DFT results

Compound; Case; Theory; Remark; Result
AbC/BcA-stacked PtSSe over PtSe2 (Se, Pt and S planes from the bottom up); stacking order: bottom → top, anions: uppercase, in-plane lattices: strained to match; r²SCAN+rVV10; not checked against measurements; "relative energy with respect to AbC AbC stacking 7.90 meV per unit cell; van der Waals gap (distance between facing atomic planes) 3.182 Å; electrostatic potential difference (vacuum above minus vacuum below) -713.9 mV; interlayer shear phonon frequency with the layers treated as rigid 13.0 cm^-1; interlayer breathing mode frequency in the rigid-layer approximation 26.0 cm^-1; areal density of electrons transferred from the bottom to the top layer -0.54 ×10¹² cm⁻²"
parallel bilayer of CdI2-type ZnBr2 on SnS2 in AbC CaB stacking; stacking order: bottom → top, anions: uppercase, in-plane lattices: strained to match; optB86b-vdW; "not checked against measurements; sensitive to the choice of valence shells"; "relative energy with respect to AbC AbC stacking 65.91 meV per unit cell; van der Waals gap (distance between facing atomic planes) 3.736 Å"
ZrSSe (S-Zr-Se from the bottom) on ZrS2 bilayer midway between AbC AbC and AbC BcA stacking; stacking order: bottom → top, anions: uppercase, in-plane lattices: strained to match; r²SCAN+rVV10; not checked against measurements; "relative energy with respect to AbC AbC stacking 23.51 meV per unit cell; van der Waals gap (distance between facing atomic planes) 3.149 Å; electrostatic potential difference (vacuum above minus vacuum below) -50.6 mV"
parallel heterobilayer of MgCl2 on SnS2 with AbC BcA stacking; stacking order: bottom → top, anions: uppercase, in-plane lattices: strained to match; r²SCAN+rVV10; not checked against measurements; "relative energy with respect to AbC AbC stacking -0.14 meV per unit cell; van der Waals gap (distance between facing atomic planes) 3.153 Å; electrostatic potential difference (vacuum above minus vacuum below) 78.1 mV; interlayer shear phonon frequency with the layers treated as rigid 18.4 cm^-1; interlayer breathing mode frequency in the rigid-layer approximation 37.4 cm^-1; areal density of electrons transferred from the bottom to the top layer -2.19 ×10¹² cm⁻²"